DFT results

DFT (r2SCAN) run on TiScNa2S4 (P2/m) finished: net magnetization = 0.00 μ_B/atom
DFT (r2SCAN) run on Sn2CdGd (P4/mmm) finished: average Bader charge of Gd = 1.37 e, average Bader charge of Cd = -0.16 e, average Bader charge of Sn = -0.61 e
DFT (r2SCAN) run on AlInSr (C2/m) finished: mean atomic volume = 27.4 Å³ per atom
DFT (r2SCAN) run on SnTi2S (R3m) finished: number of electrons in occupied 3d states per Ti atom = 3.1, band center ε_3d − EF of occupied Ti states = -2.31 eV, number of electrons in occupied 5s states per Sn atom = 1.5, band center ε_5s − EF of occupied Sn states = -7.74 eV, number of electrons in occupied 5p states per Sn atom = 2.9, band center ε_5p − EF of occupied Sn states = -2.98 eV